Calculated properties

C on N's site next to Ca on Al's site in wurtzite AlN (P63mc) (charge -1, spin 1/2, about C3v symmetry, nucleus: Al with 4 N at 1.90 to 1.93 Å, 2.67 Å from the atom with the most spin) was studied in DD-PBE0 on HSE06 geometries (remark: the isotropic part lacks core polarization), where its isotropic hyperfine parameter a for ²⁷Al equals -12.2 MHz and its ²⁷Al anisotropic hyperfine constant b (A∥ = a + 2b) equals 1.05 MHz.

A nearest-neighbor Ge_Al–Hf_Al pair in corundum (Al2O3) (charge -1, spin 1/2, about C3 symmetry, nucleus: Al with 6 O at 1.85 to 1.98 Å, 4.73 Å from the atom with the most spin, mean of 3 alike) was studied in r2SCAN on HSE06 geometries (remark: the isotropic part lacks core polarization), where its isotropic hyperfine parameter a for ²⁷Al equals 5.27 MHz and its ²⁷Al anisotropic hyperfine constant b (A∥ = a + 2b) equals 0.36 MHz.